trigonal Ni2Zn2Ge (P-3m1) by LAK (remark: doubtful: it includes the strain energy of another functional's geometry) → E_f -0.15 eV/atom
LaZnSi (I41md) by SevenNet-l3i5 (machine-learned potential) → lowest zone-center optical phonon frequency (negative if imaginary) 67.10 cm-1
tetragonal In2Al2P3As (P-4m2), -1.5% uniaxial deformation along [110] by PBEsol (remark: without LO-TO splitting) → top zone-centre optical mode 416 cm-1
monoclinic Zr2Pt2S2Te5Se (Cm) by PBEsol → lowest zone-center optical phonon frequency (negative if imaginary) 56.06 cm-1
rhombohedral SrAgZnGa (R3m) by MACE-MPA-0 (machine-learned potential) → lowest zone-center optical phonon frequency (negative if imaginary) 50.85 cm-1
triclinic AsOF (P-1), at 4 gigapascals by rVV10 → atomic volume 13.4 A^3/atom
hexagonal CsLiSe (P-6m2) by PET-OMAD-S (machine-learned potential) (remark: without LO-TO splitting) → top zone-centre optical mode 330 cm-1
trigonal HfNbSe2Te2 (P-3m1) by r2SCAN-L → calculated electronic band gap 0.00 eV